Calculated properties

formula; space group; case; functional; remark; result; measured
La2NiGeO6; C2/m; neutral La vacancy, 30-atom cell; PBEsol+DMFT; not the ground state; "largest lasting moment of a d shell in the paramagnet 0.985 μB; largest instantaneous moment of a d shell 1.393 μB"; -
Mg8RuRh3Ir2Au2; Pm, No. 6; -; r²SCAN; -; formation energy -0.4 eV/atom; -
TlTaF6; R-3, No. 148; Pb dopant on a Tl site, 1 of 4 replaced; GGA-PBEsol; -; "net spin moment of the cell 1 μB; largest spin moment on one atom 0.210 μB"; -
YScN2; C2, No. 5; neutral Y antisite on the Sc site (site 1 of 3), periodic cell with 36 atoms; CAM-B3LYP; -; "theoretical widest gap near the Fermi level 3.790 eV; theoretical gap between filled and empty levels 3.790 eV"; -
HfTiV3Mo2; C2/m, No. 12; -; r2SCAN+SOC; -; density of states within about 0.4 eV of the Fermi level 1.271 states/eV per atom; -
cadmium monoxide (1 1 0); Pm-3n, No. 223; film thickness 8.8 Å; r²SCAN; -; surface energy 0.6 J/m2; CdO (Fm-3m): mean surface energy 0.5 J/m² (rough surface enthalpy from heat of dissolution of powder, heat of solution calorimetry)
wolfram; Pm-3n, No. 223; Ag substitutional (14-fold site), dopant: Ag, 6.25%; LAK; -; density of states within about 0.4 eV of the Fermi level 0.445 states/eV per atom; -
HfTaNbC3; P4mm, No. 99; neutral Hf vacancy defect (site 1 of 2), periodic cell with 48 atoms; MS-PBEl; -; density of states within about 0.4 eV of the Fermi level 0.277 states/eV per atom; -
YSc6InSiN7; P1, No. 1; pair in the close arrangement; GGA-PBEsol; doubtful: the reference from which the result counts may be unsound; interaction energy of the pair (negative for attraction) -3.947 eV; -
Pt5Al (1 1 0); P4/mmm, No. 123; film thickness 3.9 Å; mBEEF; -; density of states within about 0.2 eV of the Fermi level 1.097 states/eV per atom; -
CoPt3Se8; R-3m; sheet, 1 layer; r2SCAN+rVV10; -; density of states within about 0.2 eV of the Fermi level 0.671 states/eV per atom; -
Ag3Zn3In (0001); P63/m, No. 176; film thickness 7.0 Å; GGA-PBEsol; -; surface energy 0.8 J/m2; -